Within LDA, WVO5 [I4mm] (on the lattice of ZrWO5) is found to have a density of states within about 0.2 eV of the Fermi level of 0.426 states/eV per atom.
PdPt2Co3 [P4/mmm] (+0.8% uniaxial strain along [110]) was studied in PBEsol, where its lattice constant a equals 2.656 Å, its lattice constant c equals 10.95 Å, its density equals 14.48 g/cm³, its mean distance to the nearest neighbour equals 2.608 Å, its shortest distance from Co to its first shell of neighbours equals 2.606 Å and its longest distance from Co to its first shell of neighbours equals 2.656 Å.
Within rev-vdW-DF2, Ti2ZrBa3O9 [P4mm] (at 15 GPa) is found to have a theoretical band gap of 2.0 eV.
Within PBE, Nb3Rh [Pm-3n] (-1.5% uniaxial strain along [110]) is found to have a density of 9.271 g/cm³, a mean distance to the nearest neighbour of 2.643 Å, a shortest distance from Nb to its first shell of neighbours of 2.571 Å, a longest distance from Nb to its first shell of neighbours of 3.176 Å and a mean transverse strain of 0.512 %.
Ca2Rb3Cl7 [I4/mmm] (-2% biaxial strain in the (110) plane) was studied in PBEsol, where its lattice constant a equals 5.307 Å, its lattice constant c equals 26.25 Å, its density equals 2.628 g/cm³, its mean distance to the nearest neighbour equals 2.804 Å, its shortest distance from Rb to its first shell of neighbours equals 3.107 Å and its longest distance from Rb to its first shell of neighbours equals 3.861 Å.
Within SevenNet-0 (machine-learned potential), Ni2CoGe6 [P-3m1] is found to have a shear modulus (Hill average) of 18.05 GPa, a Young's modulus (Hill average) of 51.28 GPa, an elastic constant C11 of 130.7 GPa, an elastic constant C12 of 94.88 GPa, an elastic constant C13 of 93.96 GPa and an elastic constant C33 of 135.4 GPa.
A sheet of As4P3I3 (+4% biaxial strain in its plane) was studied in HSE06@PBE, where its theoretical band gap equals 0.4 eV.
A sheet of SrHfSe6 was studied in r2SCAN, where its density of states within about 0.2 eV of the Fermi level equals 0.293 states/eV per atom.
HgCdSTe [P4/mmm] (at 1.5 GPa) was studied in PBE, where its volume equals 25 Å³ per atom.
10H-SiC [P3m1] (+1% uniaxial strain along [0001]) was studied in Vashishta (force field), where its energy relative to the unstrained cell equals 1.174 meV/atom and its uniaxial stress, positive in tension equals 3.673 GPa.
HfSi5C6 [P3m1] was studied in GFN1-xTB (tight binding) (remark: doubtful: the cell is unstable against strain in DFT), where its elastic constant C44 equals 2.73 GPa and its Poisson's ratio (Hill average) equals 0.392.
Al3As2Sb [I-4m2] was studied in PBE+D4, where its transverse speed of sound in a polycrystal equals 3.052 km/s and its elastic Debye temperature equals 346.3 K.
cubic perovskite TiBaO3 (+1% uniaxial strain along [001]) was studied in PET-MAD-S 1.6+D3(BJ) (machine-learned potential), where its energy relative to the unstrained cell equals 0.982 meV/atom and its uniaxial stress, positive in tension equals 2.473 GPa.
Within MACE-MPA-0 (machine-learned potential), NaBSe2 [Amm2] is found to have a shear modulus (Hill average) of 10.75 GPa, a Young's modulus (Hill average) of 28.29 GPa, a highest zone-centre vibration of the computed cell of 763.3 cm⁻¹, a Poisson's ratio (Hill average) of 0.316, a longitudinal speed of sound in a polycrystal of 3.575 km/s and a transverse speed of sound in a polycrystal of 1.853 km/s.
Within LDA, BiSbS3 [R3m] is found to have a theoretical band gap of 0.2 eV.
NbAlO4 [P-4m2] was studied in LDA (remark: doubtful), where its mean electron effective mass equals 0.68 electron masses.